free-standing HfO2 slab (parent phase: tetragonal P42/nmc, orientation: (112), cation layers: 8), both surfaces with 3 × (2 F in place of one O) per 36 Å² cell each, indexed to a 3.6 Å × 3.6 Å × 5.2 Å cell; r2SCAN on r2SCAN+rVV10 geometries (remark: not checked against measurements); energy of the parent bulk crystal relative to the bulk monoclinic (P21/c) phase: 147.5 meV per cation
a free-standing (001) film of 4 cation layers cut from polar orthorhombic (Pca21) Hf0.5Zr0.5O2, polar axis c, Hf and Zr in alternate planes, with 2 × (O replaced by 2 F) on each face per 26 Å² cell, faces named by its polarization as cut; one-shot HSE06 on r2SCAN+rVV10 orbitals and geometries (remark: not checked against measurements); energy of the parent bulk crystal relative to the bulk monoclinic (P21/c) phase: 66.7 meV per cation
a free-standing (111) film of 5 cation layers cut from polar orthorhombic (Pca21) ZrO2, polar axis c, with 4 × (O replaced by NH) on each face per 46 Å² cell; r2SCAN on r2SCAN+rVV10 geometries (remark: not checked against measurements); energy of the parent bulk crystal relative to the bulk monoclinic (P21/c) phase: 50.0 meV per cation